Computed values

| Compound | Symmetry | Case | Theory | Remark | Result |
|---|---|---|---|---|---|
| single C atom adsorbed on clean TiN(111) with Ti as the outermost layer | - | - | rev-vdW-DF2 | the same calculation in r2SCAN+rVV10 missed its lab check on barriers; the program warned about an electronic state | minimum activation energy for surface diffusion by hopping 0.996 eV |
| CH3NHCH* ⟶ CH3NHC* + H* at the Ni-terminated (100) facet of δ-phase Ni2Si (lattice constants b < a < c) | - | - | rev-vdW-DF2 | this method missed its lab check | activation energy from the adsorbed reactant 0.73 eV |
| cubic Al | Fm-3m | Mn_Al-H_i pair, separated by 4.36 Å, 1 host atom adjacent to both, 4 Al around H, 108-site supercell | r²SCAN | - | Mn site moment, m(Mn) 3.25 Bohr magnetons; H site moment, m(H) 0.00 Bohr magnetons |
| a-In-Ga-Zn-O (In:Ga:Zn = 3:1:1) containing an H_i defect | - | - | HSE06 (relaxed in HSE06) | a learned potential made the glass; the activation energy is too high, to judge by measurements | standard deviation across samples of the long-range diffusion barrier starting from the lowest-energy site, charge +1 0.15 eV |
| amorphous SiO2 with 4.1 OH per nm² | - | reaction O-H* + Hf(NMe2)4 → O-Hf(NMe2)3* + HNMe2 (Hf(NMe2)4 = tetrakis(dimethylamido)hafnium) at a full inhibitor layer of trimethoxy(propyl)silane (bound by Si(nPr)(OMe)3 + H* → SiC5H13O2* + CH4O; 2.8 per nm²), 1.45 nm² cell, gas at 10 Pa | transition-state theory on rev-vdW-DF2//r²SCAN+rVV10 | not checked against measurements; from a constrained structure, not a true saddle; one patch of a glass that a learned potential made; the slab has a lower form; with estimated vibrations | log10 of the net turnover frequency in s⁻¹ at 150 °C, neglecting competing reactions -31.3; log10 of the net turnover frequency in s⁻¹ at 250 °C, neglecting competing reactions -26.4; log10 of the net turnover frequency in s⁻¹ at 350 °C, neglecting competing reactions -23.0 |
| reaction Ru(chd)(CO)3(g) + SiH3CH3(g) → RuSi(s) + chd(g) + 1/6 C6H6(g) + 3 CO(g) + 5/2 H2(g) | - | chd: 1,3-cyclohexadiene | r²SCAN+rVV10//rev-vdW-DF2 | this method missed its lab check, putting depositions too far uphill | electronic contribution to the reaction energy 2.47 eV; ΔG_rxn (200 °C, each gas at 1 bar) -0.82 eV; ΔG_rxn (300 °C, each gas at 1 bar) -1.42 eV; ΔG_rxn (400 °C, each gas at 1 bar) -2.01 eV |
| dissociative electron ionisation of an isolated VO molecule into V⁺, neutral O and 2 outgoing electrons | - | - | CCSD(T)//ωB97X-D3(BJ) | not checked against measurements; a large triples correction | 0 K thermochemical threshold energy 13.35 eV |
| zinc-blende SiGe | F-43m | Zn migration by the interstitial mechanism, an ordered alloy, path: the lowest for long-range travel, charge 0 | r²SCAN | not checked against measurements | E_m(ΔV/V_0 = -1.5%, hydrostatic strain) 1.048 eV; E_m(ΔV/V_0 = +1.5%, hydrostatic strain) 1.009 eV; activation energy for migration in the most favorable orientation, (001) biaxial strain of -2% 1.032 eV; activation energy for migration in the most favorable orientation, (001) biaxial strain of +2% 0.953 eV; diffusion barrier for the most favourable orientation under uniaxial [110] loading, strain -1% 0.989 eV; diffusion barrier for the most favourable orientation under uniaxial [110] loading, strain +1% 0.960 eV |
| amorphous In-Ga-Zn oxide (In:Ga:Zn = 1:1:4) | - | O atom (bonded to 1 In and 3 Zn at 1.94 to 2.13 Å), defect-free, quenched sample 1 | r²SCAN with semicore states | such values missed their lab check; a learned potential made the glass | ¹⁷O quadrupolar coupling constant C_Q 3.70 MHz |
| t-HfO2 (112) slab in vacuum (P42/nmc, 8 cation layers) | - | indices for (a, b, c) = (3.6, 3.6, 5.2) Å, 1 HCl(ads) per 36 Å² on each side | one-shot HSE06 on r²SCAN+rVV10 orbitals and geometries | not checked against measurements; it may have no barrier to the lower form; only metastable | surface energy (mean of both faces, relative to the crystal and free HCl at 0 K) 0.47 J m⁻²; formation energy relative to monoclinic P21/c bulk and gas-phase HCl at 0 K 288.1 meV per cation; integral adsorption energy per HCl, starting from the uncovered film (negative for exothermic uptake) -2.782 eV |
| O substituting for Se beside an empty Se site in the other Se sublayer of an unsupported 2H-MoSe2 monolayer | - | - | rev-vdW-DF2 | not checked against measurements | ΔH_f(q = 0) vs O2 gas and solid Se 0.78 eV |
| gas-phase electron-impact dissociative ionization C5F10O + e⁻ → F⁺ + (CF3)2CFC(O)CF2 + 2e⁻ | - | parent molecule: perfluoro(3-methyl-2-butanone) | B2GP-PLYP-D3(BJ)//ωB97X-D3(BJ) | this method's mean absolute error is over its lab check's limit | 0 K thermochemical threshold energy 22.14 eV |
| substitutional As at the Pt site 1.0 Å below the Si-terminated PtSi(011) surface | - | b < a < c setting, As relaxes off-site | rev-vdW-DF2 | this method missed its lab check on pure metals | E_form(As_Pt) with respect to AsH3(g) − 3/2 H2(g) and solid Pt 0.52 eV; energy of the impurity at this site relative to the same kind of site 4.0 Å deep (negative means more stable here) -1.76 eV |
| Al3Ti | I4/mmm | randomly placed interstitial O atoms, D022 structure, 12.0 per 100 lattice sites | PBEsol | - | D_calc 3.43 g/cc; volumetric strain with respect to the ideal crystal with an equal number of sites (error bar of at least 0.5 percentage points) 6.1 % |
| silicon dangling bond back-bonded to three silicon atoms near the interface of Si2N2O with Si(001) | - | 1.0 Å deep in Si, measured from interface 2 | HSE06 | one site in one model; this method failed its lab check | thermodynamic transition level ε(0/-1) relative to the Si valence band maximum 0.93 eV |
| e + SiFCl → F + SiCl+ + 2e (dissociative ionization, gas phase) | - | - | B2GP-PLYP-D3(BJ)//ωB97X-D3(BJ) | not checked against measurements | 0 K thermochemical threshold energy 13.55 eV |
| a free-standing (-111) film of 8 cation layers cut from monoclinic (P21/c) ZrO2 | - | with 4 × (O replaced by 2 F) on each face per 44 Å² cell | r²SCAN on r²SCAN+rVV10 geometries | not checked against measurements | surface energy (mean of both faces, relative to the crystal and free HF and H2O at 0 K) -1.28 J m⁻²; formation energy relative to bulk monoclinic P21/c and gas-phase HF and H2O at 0 K -221.2 meV per cation; reaction energy relative to the bare film per O replaced by 2 F, consuming HF and releasing H2O (negative if favorable) -1.673 eV; abs. face-to-face vacuum-level offset 0.00 eV |
| zinc-blende GaAs | F-43m | Ru on Ga's site, net spin 0 μB at charge +1 and 1 μB at charge 0 | r²SCAN | from an extrapolated curve; such barriers missed their lab check, and real ones can be far lower | classical electron trapping barrier from configuration-coordinate potential energy curves, defect charge +1 before capture 0.18 eV |
| non-crystalline In–Ga–Zn oxide with [In]:[Ga]:[Zn] = 1:3:6 | - | O atom (of those within 4 Å) whose 1s level changes most at an O vacancy holding two H (charge 0) | LAK on r²SCAN geometries | such values missed their lab check; a learned potential made the glass; some sites include a lasting rearrangement of the glass | unsigned ¹⁷O QCC (C_Q), avg. of 4 sites 3.16 MHz; smallest magnitude of C_Q = e²qQ/h for ¹⁷O among 4 sites 2.44 MHz; largest absolute ¹⁷O quadrupole coupling constant C_Q among 4 sites 4.14 MHz; variability (1 SD) in the magnitude of the ¹⁷O QCC (C_Q) across 4 sites 0.74 MHz |
| OH-terminated α-Al2O3(0001) with 15.3 bridging OH nm⁻² | - | band of the umbrella of CH3 bonded to Si (2 modes per cell) at the reacting site after the step O-H* + SiMe2(NMe2)2 → O-SiMe2(NMe2)* + HNMe2, slab model with a cell area of 1.4 nm² | PBEsol | such values missed their lab check in r2SCAN+rVV10; the product may have lower forms | harmonic vibrational frequency (intensity-weighted average) 1187 cm^-1 |
| hydrogenated amorphous SiC with 42 atomic percent hydrogen (simulated as Si40C44H60) | - | reaction Si-C + H2 → Si-H + H-C of one molecule with one Si-C bond, one representative site: d(Si–C) = 1.89 Å, attacked Si neighbors 4 C, leaving C neighbors 2 H + 2 Si, ∠Si–C–X = 105°, 107°, 115° from this bond | r²SCAN on r²SCAN+rVV10 geometries | not checked against measurements; the glass is a bond-switching model | reactant complex energy with respect to the isolated molecule and the empty glass 0.06 eV |
| cubic InAs | F-43m | perfect dislocation of pure screw character, Burgers vector 1/2⟨110⟩, line along ⟨110⟩, core structure: glide set, reconstructed with a double period, dipole array with cores 21 Å apart | r²SCAN | not checked against measurements | dislocation core energy with the core cutoff radius set to b 0.329 eV/Å; total dislocation energy per unit length, core plus elastic 0.604 eV/Å; Kb²/4π 0.249 eV/Å; ΔV/L of the dislocation 2.2 Å³/Å |
| gas-phase dissociative ionization e⁻ + AlH(OEt) → AlH + OEt⁺ (rearranged) + 2 e⁻ | - | - | CCSD(T)//ωB97X-D3(BJ) | not checked against measurements | 0 K thermochemical threshold energy 9.75 eV |
| substitutional fluorine impurity (F_O) in amorphous InGaZnO4 | - | at an O site originally bonded to Ga at 1.88 Å, Zn at 2.06 Å, Ga at 2.15 Å, In at 2.18 Å | HSE06 (relaxed in HSE06) | a learned potential made the glass; not checked against measurements; one site in one model; may include the glass's own relaxation | (-/+) defect level below the bottom of the conduction band -1.02 eV |